Simulation summary

At the r2SCAN level, the Mössbauer hyperfine parameters of 193Ir in LaMg4Ir (Pmma, no. 51) shows an isomeric shift of iridium referred to Ir metal of 1.33 mm/s. At the r2SCAN level, the Mössbauer hyperfine parameters of 193Ir in Ba4Sr5Ir (I4/mmm, no. 139) shows an isomeric shift of iridium referred to Ir metal of 2.66 mm/s. According to r2SCAN+rVV10, the Mössbauer hyperfine parameters of 193Ir in Sr2IrGa (R3m, no. 160) has an isomeric shift of iridium referred to Ir metal of 1.27 mm/s. According to r2SCAN, the 193Ir Mössbauer spectrum of CaIrSiN (P4/nmm) has an isomeric shift of iridium referred to Ir metal of 0.43 mm/s. According to r2SCAN, the Mössbauer hyperfine parameters of 193Ir in Ce2Ir2Pb (P4/mbm, no. 127) has an isomeric shift of iridium referred to Ir metal of 2.02 mm/s. At the r2SCAN level, the Mössbauer hyperfine parameters of 193Ir in LiLu2Ir (Fm-3m, no. 225) shows an isomeric shift of iridium referred to Ir metal of 2.03 mm/s and a Mössbauer quadrupole splitting of iridium of 0.00 mm/s. At the r2SCAN level, the 193Ir Mössbauer spectrum of Ca2VIr3 (P63/mmc) shows an isomeric shift of iridium referred to Ir metal of 1.57 mm/s. According to r2SCAN, the 193Ir Mössbauer spectrum of IrPdGe2 (Pmc21) has an isomeric shift of iridium referred to Ir metal of -0.65 mm/s.